Formula	Space group	Method	Saturation magnetic polarisation J<sub>s</sub> [T]
RbCeTiS4	P21/m	r²SCAN+rVV10	0.060